Computed values

BaHgO2 in R-3m by r2SCAN+rVV10 -> density 6.56 g/cm³, energy above competing phases -130 meV/atom, cohesive energy 3.94 eV/atom
ScPtGa in Pnma, No. 62 by DFT-r2SCAN -> density 9.93 g/cm³, energy above competing phases -67 meV/atom, cohesive energy 5.33 eV/atom, states at Fermi level 0.43 per eV per atom
Ni5SnAs2 in Cmcm, No. 63 by DFT-r2SCAN -> density 8.97 g/cm³, energy above competing phases 102 meV/atom, cohesive energy 4.19 eV/atom, states at Fermi level 0.62 per eV per atom
ordered Ga0.75Al0.25P in I-42m, No. 121 by DFT-r2SCAN -> density 3.67 g/cm³, energy above competing phases 3 meV/atom, cohesive energy 3.78 eV/atom
monoclinic germanium monoarsenide in C2/m, No. 12 by r2SCAN+rVV10 -> density 5.19 g/cm³, energy above competing phases -12 meV/atom, cohesive energy 3.62 eV/atom; vs expt.: density = 5.37 g/cm³ (SiAs type, directly measured density)
TlSnP in P63mc by r2SCAN+rVV10 -> density 7.28 g/cm³, cohesive energy 3.14 eV/atom, states at Fermi level 0.31 per eV per atom
Al4SiO7 in Pmn2_1, No. 31 by DFT-r2SCAN -> density 2.62 g/cm³, energy above competing phases 300 meV/atom, cohesive energy 6.08 eV/atom
LaZnPO in P4/nmm, No. 129 by r2SCAN+rVV10 -> density 5.84 g/cm³, energy above competing phases -113 meV/atom, cohesive energy 5.19 eV/atom
KCu2NbSe4 in Ama2, No. 40 by DFT-r2SCAN -> density 4.57 g/cm³, energy above competing phases -2 meV/atom, cohesive energy 4.02 eV/atom
Zr2Zn in I4/mmm by DFT-r2SCAN -> density 6.72 g/cm³, energy above competing phases 18 meV/atom, cohesive energy 4.48 eV/atom, states at Fermi level 0.94 per eV per atom
SrSn3Se4 in R-3m by r2SCAN+rVV10 -> density 5.63 g/cm³, energy above competing phases 66 meV/atom, cohesive energy 3.78 eV/atom
Mn2Fe in I4/mmm, No. 139 by DFT-r2SCAN -> density 7.06 g/cm³, energy above competing phases 50 meV/atom, cohesive energy 3.66 eV/atom, states at Fermi level 0.72 per eV per atom
Ag2GaAlS4 in I-4, No. 82 by r2SCAN+rVV10 -> density 4.34 g/cm³, energy above competing phases 1 meV/atom, cohesive energy 3.94 eV/atom
LaCuO2 in P3m1, No. 156 by DFT-r2SCAN -> density 6.32 g/cm³, energy above competing phases 308 meV/atom, cohesive energy 5.58 eV/atom
delta-strontium metasilicate by DFT-r2SCAN -> density 3.84 g/cm³, energy above competing phases 16 meV/atom, cohesive energy 6.23 eV/atom; vs expt.: SrSiO3 (hexagonal SrSiO3): density = 3.65 g/cm³ (single crystal)
PdPtB in Fdd2 by DFT-r2SCAN -> density 13.60 g/cm³, energy above competing phases 21 meV/atom, cohesive energy 5.62 eV/atom, states at Fermi level 0.28 per eV per atom
BaThN2 in P63/mmc by DFT-PBEsol -> density 8.65 g/cm³
Y5As4Te in Immm, No. 71 by r2SCAN+rVV10 -> density 5.72 g/cm³, energy above competing phases 15 meV/atom, cohesive energy 5.46 eV/atom, states at Fermi level 0.19 per eV per atom
Y3C2 in P-3m1 by optB86b-vdW -> density 4.71 g/cm³, energy above competing phases 10 meV/atom, states at Fermi level 0.45 per eV per atom
Ta4SiB in P4/mcc, No. 124 by DFT-r2SCAN -> density 14.31 g/cm³, energy above competing phases 12 meV/atom, cohesive energy 7.71 eV/atom, states at Fermi level 0.34 per eV per atom
Al3Se4 in P-43m, No. 215 by r2SCAN+rVV10 -> density 3.92 g/cm³, energy above competing phases 177 meV/atom, cohesive energy 3.92 eV/atom, states at Fermi level 0.45 per eV per atom
La2TeS2 in P-3m1, No. 164 by DFT-r2SCAN -> density 5.11 g/cm³, energy above competing phases -40 meV/atom, cohesive energy 5.55 eV/atom
ScPd5Sb in P4/mmm, No. 123 by DFT-r2SCAN -> density 9.67 g/cm³, energy above competing phases -17 meV/atom, cohesive energy 4.58 eV/atom, states at Fermi level 0.21 per eV per atom
BaCuGa in P2_13, No. 198 by rev-vdW-DF2 -> density 5.85 g/cm³, energy above competing phases -38 meV/atom, states at Fermi level 0.25 per eV per atom